Calculated properties

1. Al(OiPr)3 adsorbed on α-cristobalite SiO2(101) with 4.9 single silanols per nm², coverage 0.61 per nm², intact: rev-vdW-DF2//r2SCAN+rVV10 (remark: the same calculation in r2SCAN+rVV10 missed its lab check; counts from the monomer, though the vapour can be largely dimers) adsorption energy, negative when adsorption is favourable -1.94 eV
2. HN(CH₃)₂/Mo(111) adsorption system: optB88-vdW//rev-vdW-DF2 (remark: the same calculation in rev-vdW-DF2 missed its lab check) surface binding energy of the adsorbate, Eb (negative if bound) -1.36 eV, formation energy E_f with respect to gaseous CH₄, NH₃ and H₂ 0.52 eV
3. ZrCl₄-adsorbed hydroxylated m-HfO₂ (1̄11) surface, 2.3 bridging and 2.3 terminal OH groups/nm², coverage 0.76 per nm², intact: RPBE-D3//r2SCAN+rVV10 (remark: not checked against measurements; at best metastable, as a reacted form is lower in r2SCAN+rVV10; a bond of the surface opens) adsorption energy, negative when adsorption is favourable -2.01 eV
4. B₂H₆ on the AlN(0001) surface with 3/4 ML NH₂ and 1/4 ML NH₃ on the top Al atoms, coverage 1.00 per nm², intact: RPBE-D3//r2SCAN+rVV10 (remark: not checked against measurements; the slab has an unscreened polarization field) adsorption energy, negative when adsorption is favourable -0.28 eV
5. adsorption system of VOCl₃ on hydroxylated Al₂O₃(0001) (α phase), 15.3 bridging OH nm^-2, coverage 0.73 per nm², intact: ωB97M-V//r2SCAN+rVV10 (remark: not checked against measurements) adsorption energy, negative when adsorption is favourable -0.51 eV
6. PO(OMe)3 adsorbed on bare Cu(111), coverage 1.14 per nm², intact: vdW-DF2 (remark: the same calculation in r2SCAN+rVV10 missed its lab check) adsorption energy, negative when adsorption is favourable -0.64 eV
7. Si₃H₈ on the Si-terminated (101̄2) surface of TaSi₂ precovered with 9.2 Cl/nm², 1.53 nm² cell: r2SCAN+rVV10//rev-vdW-DF2 (remark: the same calculation in rev-vdW-DF2 missed its lab check on clean surfaces; the surface itself rearranges; it may split as it lands; may include a further rebuilding of the surface; the layer is metastable) surface binding energy of the adsorbate, Eb (negative if bound) -0.38 eV
8. MoOCl₄ adsorbed on the Si-terminated (112) surface of tetragonal MoSi₂: rev-vdW-DF2 (remark: this method missed its lab check; the surface itself rearranges) surface binding energy of the adsorbate, Eb (negative if bound) -2.91 eV, ΔEf [Mo(s), HCl(g), H₂O(g), H₂(g) reference] -3.71 eV
9. NH₃(ads) on NH-precovered Ru(0001) with a NH areal density of 9.8 × 10^14 cm⁻², 1.02 nm² cell: RPBE//rev-vdW-DF2 (remark: the same calculation in rev-vdW-DF2 missed its lab check on clean surfaces; the layer rearranges into a higher form than its reference, and a lower one may exist) surface binding energy of the adsorbate, Eb (negative if bound) 0.27 eV, change in E_ads with respect to the pristine surface (positive = less strongly bound) 0.92 eV
10. AlCl₃ on fluorinated m-ZrO₂(1̄11), surface F density 18.0 × 10¹⁴ cm⁻², coverage 0.75 per nm², intact: RPA+rSE@PBEsol//r2SCAN+rVV10 (remark: not checked against measurements; counts from the monomer, though the vapour can be largely dimers; the surface is metastable, as it has a lower form; a bond of the surface opens) adsorption energy, negative when adsorption is favourable -1.40 eV
11. Cl adatom on Rh(111) precovered with 15.9 Si atoms per nm², 1.01 nm² cell: r2SCAN+rVV10//rev-vdW-DF2 (remark: the same calculation in rev-vdW-DF2 missed its lab check on clean surfaces; the slab's lower magnetic state isn't used) surface binding energy of the adsorbate, Eb (negative if bound) -2.94 eV, change in E_ads with respect to the pristine surface (positive = less strongly bound) 0.87 eV
12. SiHCl3 adsorbed on bare amorphous InGaZnO4, coverage 0.86 per nm², intact: RPBE-D3//r2SCAN+rVV10 (remark: not checked against measurements; partly dissociated, with a bond stretched by over 18%; one small patch, and a learned potential made the glass; at best metastable, as a reacted form is lower in r2SCAN+rVV10) adsorption energy, negative when adsorption is favourable -0.84 eV
13. SiClI₃ adsorbed on CoSi(100) exposing both Co and Si atoms: r2SCAN+rVV10//rev-vdW-DF2 (remark: the same calculation in rev-vdW-DF2 missed its lab check; an adsorbate has partly split; the slab's lower magnetic state isn't used) surface binding energy of the adsorbate, Eb (negative if bound) -3.05 eV, reaction energy of formation from gaseous HCl, SiH₄, HI and H₂ -5.91 eV
14. TiI4 adsorbed on bare Ir(111), coverage 0.98 per nm², intact: rev-vdW-DF2 (remark: the same calculation in r2SCAN+rVV10 missed its lab check; partly dissociated, with a bond stretched by over 18%; at best metastable, as a reacted form is lower in r2SCAN+rVV10) adsorption energy, negative when adsorption is favourable -3.96 eV
15. RhCl₃ on Si-terminated RhSi(011) (MnP prototype, axes b < a < c): optB88-vdW//rev-vdW-DF2 (remark: the same calculation in rev-vdW-DF2 missed its lab check; some starts fell apart, so it may be short-lived) surface binding energy of the adsorbate, Eb (negative if bound) -4.83 eV, formation energy w.r.t. Rh(s) + HCl(g) + H₂(g) -2.39 eV
16. AsH3 adsorbed on Si(111), with one H on each top Si atom, coverage 0.87 per nm², intact: ωB97M-V//r2SCAN+rVV10 (remark: not checked against measurements) adsorption energy, negative when adsorption is favourable -0.17 eV
17. Si2Cl6 adsorbed on Si-terminated Mo5Si3(110): r2SCAN+rVV10//rev-vdW-DF2 (remark: the same calculation in rev-vdW-DF2 missed its lab check) surface binding energy of the adsorbate, Eb (negative if bound) -0.55 eV, formation energy E_f with respect to gaseous HCl, SiH₄ and H₂ -5.47 eV
18. SiMe3(NMe2) adsorbed on Si0.5Ge0.5(100)-(2×1), with one H on each dimer atom, coverage 0.82 per nm², intact: RPBE-D3//r2SCAN+rVV10 (remark: not checked against measurements; one random arrangement of the alloy) adsorption energy, negative when adsorption is favourable -0.46 eV
19. HF adsorbed on the clean In₀.₅Ga₀.₅As(110) surface, coverage 0.69 per nm², intact: r2SCAN+rVV10 (remark: this method missed its lab check; the alloy is an ordered stand-in) adsorption energy, negative when adsorption is favourable -0.63 eV
20. HCOOH on a β-Si₃N₄(0001) substrate with NH₂ and NH areal densities of 6.0 and 6.0 nm⁻², respectively, coverage 0.67 per nm², intact: ωB97M-V//r2SCAN+rVV10 (remark: not checked against measurements) adsorption energy, negative when adsorption is favourable -0.65 eV
21. OH on bare TiN(111) (Ti termination), coverage 1.08 per nm², intact: RPBE (remark: the same calculation in r2SCAN+rVV10 missed its lab check; the slab's magnetism is unchecked; at best metastable, as a reacted form is lower in r2SCAN+rVV10) adsorption energy, negative when adsorption is favourable -5.05 eV